Formula & Case & Functional & Remark & Result \\
\hline
hydroxylated monoclinic HfO2(-111), with 2.3 terminal OH and 2.3 bridging OH per nm² & C atom (in C6H17HfN3; bonded to 2 H, N and Hf) of the adsorbed product of the step O-Hf(NMe2)3* + O → O-Hf(NMe2)2(NMeCH2)* + OH (earlier: Hf(NMe2)4 binds at O-H and loses NMe2 as HNMe2), coverage 0.76 per nm² & HSE06 ΔSCF on r2SCAN+rVV10 geometries & its lab check passed, but had no case like this; the product may have lower forms; less sure, as electrons probably drifted into a level that the hole pulls down; about the mean of a spin-split line & C 1s binding energy (referenced to the vacuum level of the adsorbate-free surface, calibrated to one measured line) 289.76 eV \\
bare Ge(100) p(2×2) surface with tilted dimers & C atom (in C2H6N; bonded to 3 H and N; one of 2 alike) of reacted Ta(NMe2)5 (split into C8H24N4Ta (on Ge) and C2H6N (on Ge)), adsorbate coverage of 0.78 per nm² & HSE06 ΔSCF on r2SCAN+rVV10 geometries & its lab check passed, but had no case like this; other products may be lower & C 1s binding energy (referenced to the vacuum level of the adsorbate-free surface, calibrated to one measured line) 289.92 eV \\
clean Ir(111) surface & C atom (in C11H10Co2O5; bonded to 2 C and 2 Co) of the adsorbed product of the step CCTBA → CO* + C11H10Co2O5* (CCTBA dissociates at its Co-C bond), adsorbate coverage of 0.98 per nm² & PBEsol ΔSCF on r2SCAN+rVV10 geometries & its lab check passed, but had no case like this; the product may have lower forms & C 1s BE (vs. E$_{F}$, one-point calibration to experiment) 283.74 eV \\
clean α-Al$_{2}$O$_{3}$(0001) & C atom (in C11H10Co2O5; bonded to H, C and 2 Co) of the adsorbed product of the step CCTBA → CO* + C11H10Co2O5* (CCTBA dissociates at its Co-C bond), adsorbate coverage of 0.73 per nm² & PBEsol ΔSCF on r2SCAN+rVV10 geometries & its lab check passed, but had no case like this; the product may have lower forms & C 1s binding energy (referenced to the vacuum level of the adsorbate-free surface, calibrated to one measured line) 289.22 eV \\
β-Si$_{3}$N$_{4}$(0001) (6.0 NH$_{2}$/nm², 6.0 NH/nm²) & C atom (in a molecule with no bond to the surface; bonded to N and 3 C; one of 2 alike) of intact adsorbed W(NtBu)2(NMe2)2, adsorbate coverage of 0.67 per nm² & HSE06 ΔSCF on r2SCAN+rVV10 geometries & its lab check passed, but had no case like this & C 1s binding energy (referenced to the vacuum level of the adsorbate-free surface, calibrated to one measured line) 290.30 eV \\
Si(100)-(2×1), with one OH and one H on each dimer, and every OH on the same side of the row & C atom (in a molecule with no bond to the surface; bonded to 3 H and O) of intact adsorbed SiMe3(OMe), coverage 0.85 per nm² & PBEsol ΔSCF on r2SCAN+rVV10 geometries & its lab check passed, but had no case like this; the surface is metastable, as it has a lower form & C 1s binding energy (referenced to the vacuum level of the adsorbate-free surface, calibrated to one measured line) 291.72 eV \\
(001)-oriented monoclinic HfO$_{2}$ between (001)-oriented Ti$_{3}$AlC electrodes & C atom (bonded to 5 Ti at 2.02 to 2.09 Å and 1 Al at 2.07 Å; bonded to the added Al; 2.1 Å into the electrode from the electrode's outer plane) at Al on Ti's site (in the electrode's outer plane) in a stack & LAK ΔSCF on r2SCAN geometries & atoms' shifts narrowly missed their lab check; one small model of the interface; the stack's own moments are left out & Fermi-level-referenced C 1s binding energy (calibrated with one measured line) 282.04 eV; E$_{B}$(C 1s) − mean E$_{B}$(C 1s, defect-free electrode interior) 0.04 eV \\
amorphous Ta$_{2}$O$_{5}$ with 4.7 OH groups/nm² & C atom (in C4H10AlO; bonded to H, O and 2 C) of the adsorbed product of the step O-H* + AlMe2(OiPr) → O-AlMe(OiPr)* + CH4, adsorbate coverage of 0.79 per nm² & PBEsol ΔSCF on r2SCAN+rVV10 geometries & its lab check passed, but had no case like this; one small patch, and a learned potential made the glass; the surface is metastable, as it has a lower form; the product may have lower forms & C 1s binding energy (referenced to the vacuum level of the adsorbate-free surface, calibrated to one measured line) 290.82 eV \\
low-cristobalite SiO$_{2}$ (101) facet terminated by single silanols at 4.9/nm² & C atom (in a molecule with no bond to the surface; bonded to 4 C) of intact adsorbed dicobalt hexacarbonyl tert-butylacetylene, adsorbate coverage of 0.61 per nm² & PBEsol ΔSCF on r2SCAN+rVV10 geometries & its lab check passed, but had no case like this & C 1s binding energy (referenced to the vacuum level of the adsorbate-free surface, calibrated to one measured line) 290.82 eV \\
OH-terminated anatase TiO$_{2}$(001) (4.7 terminal OH nm⁻²) & C atom (in C9H24N3Ti; bonded to 3 H and C; one of 3 alike) of the adsorbed product of the step O-H* + Ti(NEtMe)4 → O-Ti(NEtMe)3* + HNEtMe, adsorbate coverage of 0.78 per nm² & PBEsol ΔSCF on r2SCAN+rVV10 geometries & its lab check passed, but had no case like this; the real surface's full reconstruction is left out; the product may have lower forms & C 1s binding energy (referenced to the vacuum level of the adsorbate-free surface, calibrated to one measured line) 289.81 eV \\
AlN(0001) with 75% F coverage relative to the top-layer Al sites & C atom (bonded to 3 H and Al) of intact adsorbed AlMe2Cl, adsorbate coverage of 1.00 per nm² & HSE06 ΔSCF on r2SCAN+rVV10 geometries & its lab check passed, but had no case like this; the slab has an unscreened polarization field; the slab's own field lowers the top's lines by roughly 0.55 eV against the substrate's; at best metastable, as a reacted form is lower; a bond of the surface opens & C 1s binding energy (referenced to the vacuum level of the adsorbate-free surface, calibrated to one measured line) 289.62 eV \\
bare W(110) & C atom (bonded to 3 H and Si; one of 3 alike) of intact adsorbed SiMe3(NEt2), coverage 0.88 per nm² & RPBE ΔSCF on r2SCAN+rVV10 geometries & its lab check passed, but had no case like this & C 1s BE (vs. E$_{F}$, one-point calibration to experiment) 284.17 eV \\